DFT results

Calculations on randomly distributed Ni_Al substitutional defects in AlNi₃ (Pm-3m) (12.0 per 100 lattice sites, or 48% of the Al sites, begun with parallel moments, atoms at rest, averaged over directions) with PBEsol + Kubo-Greenwood (remark: spin-orbit coupling, which is left out, would probably raise it; any ferromagnetism of this host is weak, and may not be real) yield a spin-up residual resistivity (spin parallel to the initial moments) of 48 μΩ·cm and a ρ0↓ (↓ = spin antiparallel to the starting moments) of 66 μΩ·cm.